DFT results

Task: estimate the MACE-MPA-0 (machine-learned potential) result for LiSb3O4Cl2 [Amm2] (+3% (100) biaxial strain, out-of-plane dimension fixed).
Answer: total energy per atom referenced to zero strain 9.621 meV per atom and average in-plane stress (tensile positive) 2.860 GPa

Q: What does r2SCAN meta-GGA give for wurtzite CdTe [P63mc] (-1% uniaxial strain along [0001])?
A: The total energy per atom referenced to zero strain is 0.595 meV per atom and the uniaxial stress σ (positive in tension) is -0.538 GPa.

Q: What does r2SCAN meta-GGA give for ordered Cu2ZrSe1.5S1.5 [Cm] ((001) biaxial strain, ε = -1.5%)?
A: The total energy per atom referenced to zero strain is 3.196 meV per atom and the average in-plane stress (tensile positive) is -1.723 GPa.

Q: What does MACE-MPA-0 (machine-learned potential) give for YCaSeS [R3m] (sheared by +2.4% between the [0001] and [1-100] axes)?
A: The total energy per atom referenced to zero strain is 2.440 meV per atom and the stress in shear is 1.397 GPa.

Task: estimate the DFT (PBEsol) result for ceria (CeO2) [Fm-3m] (+2% biaxial strain in the (001) plane, other dimensions held).
Answer: total energy per atom referenced to zero strain 13.61 meV per atom and average in-plane stress (tensile positive) 8.545 GPa

Task: estimate the AM05 result for β-NbNO ((010) biaxial strain, ε = +1.5%).
Answer: total energy per atom referenced to zero strain 6.257 meV per atom and average in-plane stress (tensile positive) 6.647 GPa

Task: estimate the SevenNet-0 (machine-learned potential) result for the cobalt platinum nickel silicide CoPt2NiSi2 [R3m] ((0001) biaxial strain, ε = -0.75%) (remark: doubtful: it relaxed to a cell whose proportions differ from the given one's by over 8%).
Answer: total energy per atom referenced to zero strain 0.924 meV per atom and average in-plane stress (tensile positive) -1.292 GPa

Q: What does PET-OMat-S (machine-learned potential) give for Al2NP [P3m1] ((11-20) biaxial strain, ε = +1.6%)?
A: The total energy per atom referenced to zero strain is 5.676 meV per atom and the average in-plane stress (tensile positive) is 3.679 GPa.

Q: What does rigid-ion Morse (force field) give for Zr3GeO8 [I-42m] (+1.5% shear strain between [001] and [110])?
A: The total energy per atom referenced to zero strain is -0.904 meV per atom and the stress in shear is -1.403 GPa.

Q: What does r2SCAN meta-GGA give for Mg2GeO4 [Imma] (+2% uniaxial strain along [001], other dimensions held)?
A: The total energy per atom referenced to zero strain is 2.992 meV per atom and the uniaxial stress σ (positive in tension) is 4.556 GPa.

Q: What does SevenNet-0 (machine-learned potential) give for Al5Sb3As2 [Cm] (+1.5% biaxial strain in the (001) plane)?
A: The total energy per atom referenced to zero strain is 2.902 meV per atom and the average in-plane stress (tensile positive) is 1.134 GPa.

Q: What does DFT (PBEsol) give for arsenopyrite-type FeAsTe (uniaxial [010] strain of -1%)?
A: The total energy per atom referenced to zero strain is 1.654 meV per atom and the uniaxial stress σ (positive in tension) is -3.063 GPa.